We ran DFT (r2SCAN) on ThAg2P2 (thorium silver phosphide) [P-3m1, trigonal] and found that its formation enthalpy is -0.77 eV atom⁻¹.
We ran DFT (r2SCAN) on SrMo2Si2C [P4/mmm, tetragonal] and found that its first-neighbor distance r(Mo–C) is 2.11 Å, its shortest Si–Si distance is 2.53 Å and its first-neighbor distance r(Sr–C) is 2.80 Å.
We ran DFT (r2SCAN) on W3PdB3 (tungsten palladium boride) [Cmcm, orthorhombic] and found that its shortest B–B distance is 1.81 Å, its first-neighbor distance r(Pd–B) is 2.21 Å and its first-neighbor distance r(W–B) is 2.29 Å.
When LaScZn2In2 intermetallic [P3m1, trigonal] is calculated with DFT (r2SCAN), the colour parameter L* is 78, the color coordinate a* is -1, the CIELAB b* is 3 and the chroma (C*ab) is 3.